Simulation summary

Compound, Space group, Case, Method, Remark, Result
Si5CGe4, I-4m2, +2.4% shear strain between [110] and [001], r²SCAN, -, lowest zone-centre optic mode frequency (negative when imaginary) 84.75 cm^-1
TaMoSi2, Pmm2, -, r2SCAN+rVV10, -, lowest zone-centre optic mode frequency (negative when imaginary) 107.5 cm^-1
ScBiS3, R3c, +0.8% uniaxial strain along [1-100], PBEsol, -, lowest zone-centre optic mode frequency (negative when imaginary) 55.74 cm^-1
Ni3PtN, Pm-3m, -, r²SCAN, doubtful, lowest zone-centre optic mode frequency (negative when imaginary) 128.9 cm^-1
RbHgInF6, P312, -, r²SCAN, -, "lowest zone-centre optic mode frequency (negative when imaginary) 42.03 cm^-1; relative permittivity εr (electronic contribution, averaged over directions) 2.119; polarization-averaged long-wavelength refractive index 1.456; birefringence (ne − no) -0.093"
HfIr3, Pm-3m, -, HSEsol, -, lowest zone-centre optic mode frequency (negative when imaginary) 145.1 cm^-1
ilmenite-type ZnTiO3, -, -, PBEsol, -, "lowest zone-centre optic mode frequency (negative when imaginary) 135.1 cm^-1; relative permittivity εr (electronic contribution, averaged over directions) 5.903; polarization-averaged long-wavelength refractive index 2.429; birefringence (ne − no) -0.236"
BaSr3Sn4O12, P4/mmm, -, rigid-ion Morse (force field), -, lowest zone-centre optic mode frequency (negative when imaginary) 65.29 cm^-1
Zn3Al, Pm-3m, -, PBEsol, -, lowest zone-centre optic mode frequency (negative when imaginary) 108.5 cm^-1; λe-ph 0.493; electronic mean free path at T = 300 K 14.36 nm
Ni2AuPb, Fm-3m, -, LDA, -, lowest zone-centre optic mode frequency (negative when imaginary) 121.1 cm^-1
VRuPtPd, Pmmm, on the lattice of TaRuPtPd, PET-MAD-S 1.6 (machine-learned potential), -, lowest zone-centre optic mode frequency (negative when imaginary) -98.82 cm^-1
LiScI4, P2/m, -, LDA, -, lowest zone-centre optic mode frequency (negative when imaginary) 52.81 cm^-1
MnCoZn4, P4/mmm, -3% uniaxial strain along [100], HSE06, -, lowest zone-centre optic mode frequency (negative when imaginary) 74.04 cm^-1
Al, P6/mmm, -, PBEsol, -, lowest zone-centre optic mode frequency (negative when imaginary) -78.87 cm^-1
BaIn4Bi2, C2/m, -, HSE06, -, lowest zone-centre optic mode frequency (negative when imaginary) 26.15 cm^-1
ordered In0.75Al0.25As, Pmm2, -, r²SCAN, -, lowest zone-centre optic mode frequency (negative when imaginary) 52.45 cm^-1
Sb2S2Se, R-3m, at 3 GPa, CHGNet 0.3.0+D3(BJ) (machine-learned potential), doubtful: it relaxed to a cell whose proportions differ from the given one's by over 8%, lowest zone-centre optic mode frequency (negative when imaginary) 46.99 cm^-1
CaAlNi4, F-43m, -, PET-OMat-S (machine-learned potential), -, lowest zone-centre optic mode frequency (negative when imaginary) 112.7 cm^-1
In4BiSb2Se, I-42m, +1% biaxial strain in the (100) plane, PET-OMAD-S (machine-learned potential), -, lowest zone-centre optic mode frequency (negative when imaginary) 39.63 cm^-1
Hf4ZrS9Te, P3m1, +3% uniaxial strain along [11-20], r2SCAN+D3(BJ), -, lowest zone-centre optic mode frequency (negative when imaginary) 12.06 cm^-1
Cd3HgZn2Te6, Cm, +3% biaxial strain in the (100) plane, HSE06, -, lowest zone-centre optic mode frequency (negative when imaginary) 29.65 cm^-1
SrB2Te4, Cccm, -, PET-OMAD-S+D3(BJ) (machine-learned potential), -, lowest zone-centre optic mode frequency (negative when imaginary) 36.16 cm^-1; directionally averaged lattice thermal conductivity κL at 300 K 2.605 W m⁻¹ K⁻¹; Tr(κL)/3 at 300 K with zero isotopic mass variance 2.726 W m⁻¹ K⁻¹
KRhSe2, P-3m1, -, MACE-MPA-0 (machine-learned potential), -, lowest zone-centre optic mode frequency (negative when imaginary) 75.04 cm^-1
Co5Al4Ge, P4/mmm, "+1% uniaxial strain along [001], other dimensions held", r²SCAN, -, lowest zone-centre optic mode frequency (negative when imaginary) 90.58 cm^-1